According to our DFT code (LDA), ⅔ CH3 + ⅓ Br on Si(111) at −2% strain has an energy of grafting of -0.146 eV per site.
According to our DFT code (LDA), (111)-oriented silicon with 66.7% H and 33.3% I surface coverage at −2.3% strain has an energy of grafting of -0.285 eV per site, an ionisation potential of 4.84 eV and an electron affinity of 4.62 eV.
At the DFT code (LDA) level, (111)-oriented germanium with 66.7% H and 33.3% Cl surface coverage at +1% strain shows an energy of grafting of -0.188 eV per site, an ionisation potential of 5.21 eV and an electron affinity of 5.21 eV.
At the PBEsol level, Si(111) terminated with 2/3 F and 1/3 CN under +2% strain shows an energy of grafting of -0.530 eV per site.
At the PBEsol level, the diamond C(111):N surface (ε = −2%) shows an energy of grafting of 0.772 eV per site.
According to VASP (PBE), (111)-oriented silicon with a mixed monolayer (⅓ H, ⅔ SH) under an applied strain of +0.7% has an energy of grafting of -0.248 eV per site, an ionisation potential of 4.99 eV and an electron affinity of 4.46 eV.
At the PBEsol level, Si-face 3C-SiC(111) terminated with 2/3 Br and 1/3 Cl under −2.5% strain shows an energy of grafting of 0.166 eV per site.
According to our DFT code (LDA), the diamond C(111) surface with 2/3 ML H and 1/3 ML OH at a strain of −1% has an energy of grafting of 0.261 eV per site and an ionisation potential of 4.04 eV.